{"formula": "amorphous Ga-Zn oxide (Ga:Zn = 2:1)", "case": "O atom (bonded to 1 Ga and 2 Zn; 3.28 Å from the defect) at an O vacancy (charge +2; the missing O was bonded to 3 Ga; nearest metals Ga at 2.2 Å, Ga at 2.2 Å, Ga at 2.8 Å, Ga at 3.3 Å and Zn at 3.4 Å)", "xc": "DFT-r2SCAN", "remark": "not checked against measurements; a learned potential made the glass; includes a lasting rearrangement of the glass; without the cell's charged background, about 0.2 eV higher per unit of positive charge; with the core hole its sign may differ", "initial-state ΔBE(O 1s) vs. the O mean in the defect-free film [eV]": -0.67, "O 1s BE shift (initial state only, same atom, defective minus pristine) [eV]": -0.07}
{"formula": "clean RuAl(110)", "case": "surface Ru atom (bonded to 6 Al and 4 Ru, and to N of the adsorbate; 0.1 Å above the adsorbate-free surface's top heavy atom) beside intact adsorbed aniline, coverage = 1.00/nm2", "xc": "PBEsol ΔSCF on r²SCAN+rVV10 geometries", "remark": "its lab check passed, but had no case like this; its calibration, in a metal, may not carry over", "binding energy Eb of the ruthenium 3d5/2 level with respect to the Fermi energy after calibration to one experimental line [eV]": 278.81}